Calculated properties

Within r2SCAN+SOC, neutral Bᵢ in In2 Pd1 Y6 (space group P-62m) (27-site supercell) is found to have a density of states within about 0.4 eV of the Fermi level of 1.111 states/eV per atom. TaVAl6 (space group P4/mmm) was studied in DFT-LDA, where its density of states within about 0.4 eV of the Fermi level equals 0.252 states/eV per atom. Within optB88-vdW, Cr1 O4 Pd1 (space group I4₁md) is found to have a density of states within about 0.4 eV of the Fermi level of 0.428 states/eV per atom, a spin polarisation near the Fermi level of 43.19 % and a largest spin moment on one atom of 1.757 μB. Within rev-vdW-DF2, Mo_{Nb} in C4 Hf2 Nb1 W1 (space group P-1) (1-in-4 replacement) is found to have a density of states within about 0.4 eV of the Fermi level of 0.297 states/eV per atom. Neutral Al_{Sn} in Al2 Ge1 Sn1 Sr3 (space group Imm2) (35-site supercell) was studied in r2SCAN meta-GGA, where its density of states within about 0.4 eV of the Fermi level equals 0.285 states/eV per atom. Neutral V_{C} in κ-Co₃AlC (35-site supercell) was studied in optPBE-vdW, where its density of states within about 0.4 eV of the Fermi level equals 0.733 states/eV per atom, its spin polarisation near the Fermi level equals -10.82 %, its net spin moment of the cell equals 3.99 μB and its largest spin moment on one atom equals 0.391 μB. Nb1 S2 Se2 W1 (space group P3m1) was studied in MS1, where its density of states within about 0.4 eV of the Fermi level equals 0.366 states/eV per atom. Within DFT (PBEsol), C_{N} (6-fold site) in SrN (strontium mononitride) (space group C2/m) (1-in-16 replacement) is found to have a density of states within about 0.4 eV of the Fermi level of 0.624 states/eV per atom. Within r2SCAN meta-GGA, In1 Nb2 (space group I4/mmm) is found to have a density of states within about 0.4 eV of the Fermi level of 0.810 states/eV per atom. P_{Te} (site 2 of 2) in Sb1 Si1 Te2 Y4 (space group P2/m) (25% P substitution) was studied in vdW-DF-cx, where its density of states within about 0.4 eV of the Fermi level equals 0.241 states/eV per atom. Cd1 Ir4 Mo11 (space group P1) (dopant pair: middle) was studied in r2SCAN meta-GGA, where its density of states within about 0.4 eV of the Fermi level equals 0.894 states/eV per atom and its interaction energy of the pair (negative for attraction) equals 0.097 eV. Within r2SCAN-L, A15 Ta₃Sn is found to have a density of states within about 0.4 eV of the Fermi level of 0.995 states/eV per atom. yuanjiangite (AuSn) was studied in r2SCAN+rVV10, where its density of states within about 0.4 eV of the Fermi level equals 0.300 states/eV per atom. Within DFT (PBEsol), Ag_{Ni} in Al9 Ba1 Ni2 (space group P6/mmm) (1-in-4 replacement) is found to have a density of states within about 0.4 eV of the Fermi level of 0.372 states/eV per atom. Within mBEEF, Mo₂P (dimolybdenum phosphide) (space group I4/mcm) is found to have a density of states within about 0.4 eV of the Fermi level of 0.703 states/eV per atom. Pb_{Sn} in Sn1 Y1 Zn1 (space group P6₃/mmc) (1-in-12 replacement) was studied in r2SCAN meta-GGA, where its density of states within about 0.4 eV of the Fermi level equals 0.173 states/eV per atom.